Calculated properties

1. a-InGaZnO<sub>4</sub> (cooling rate 3 K/ps), O atom (bonded to 3 In and 1 Ga; 2.78 Å from the defect) at an O vacancy holding two H (charge +2; as one H on metal and a hydroxyl; the missing O was bonded to 3 Ga; nearest metals Ga at 1.6 Å, Ga at 2.1 Å, Ga at 2.7 Å, Ga at 2.9 Å and In at 3.4 Å): LAK on r2SCAN geometries (remark: such values missed their lab check; a learned potential made the glass; includes a lasting rearrangement of the glass) quadrupole coupling C_Q of ¹⁷O 2.54 MHz